{"compound": "Co6BSi2", "space_group": "P-62m", "method": "DFT (LDA)", "remark": "doubtful", "magnetocrystalline anisotropy (positive for an easy axis) [meV/atom]": -0.012, "magnetocrystalline anisotropy per volume (positive for an easy axis) [MJ/m³]": -0.207, "orbital moment of the most magnetic element [μB]": 0.027}
{"compound": "FeCo4Si3", "space_group": "Cmmm", "method": "DFT-PBEsol", "remark": "doubtful", "magnetocrystalline anisotropy (positive for an easy axis) [meV/atom]": -0.057, "magnetocrystalline anisotropy per volume (positive for an easy axis) [MJ/m³]": -0.884}
{"compound": "VCrPt6", "space_group": "P4/mmm", "method": "DFT (LDA)", "remark": "doubtful", "magnetocrystalline anisotropy (positive for an easy axis) [meV/atom]": 0.215, "magnetocrystalline anisotropy per volume (positive for an easy axis) [MJ/m³]": 2.435}
{"compound": "Co11Pb3Si2", "space_group": "P4/mmm", "method": "DFT (LDA)", "magnetocrystalline anisotropy (positive for an easy axis) [meV/atom]": 0.116, "magnetocrystalline anisotropy per volume (positive for an easy axis) [MJ/m³]": 1.536, "orbital moment of the most magnetic element [μB]": 0.054, "Poisson's ratio (Hill average)": 0.394}
{"compound": "fcc cobalt(111) surface", "system": "18.0 Å slab", "method": "DFT-PBEsol", "remark": "doubtful: the result may have an error that comes from the set-up or the analysis", "magnetocrystalline anisotropy (positive for an easy axis) [meV/atom]": -0.044, "magnetocrystalline anisotropy per area of the film (positive for an easy axis) [mJ/m²]": -1.228}
{"compound": "Nb2FeB2", "space_group": "P4/mbm", "method": "DFT (LDA)", "remark": "doubtful: the run may have ended in a false, metastable or unconverged electronic or spin state", "magnetocrystalline anisotropy (positive for an easy axis) [meV/atom]": 0.087, "magnetocrystalline anisotropy per volume (positive for an easy axis) [MJ/m³]": 1.287}
{"compound": "Fe4Ir4Mn4Al3Ga", "space_group": "P-43m", "method": "DFT (LDA)", "remark": "doubtful", "magnetocrystalline anisotropy (positive for an easy axis) [meV/atom]": 0.000, "magnetocrystalline anisotropy per volume (positive for an easy axis) [MJ/m³]": 0.000, "orbital moment of the most magnetic element [μB]": -0.042, "energy of mixing from FeIrMnGa and FeIrMnAl in the F-43m structure [meV/atom]": -1.099}